1. BaMg2S3 (barium magnesium sulfide) in #71, Se at the S position (6-fold site), substitution level 1/27: evGW0@r²SCAN theoretical largest energy gap near the Fermi level 3.478 eV, theoretical E_LUMO − E_HOMO 3.478 eV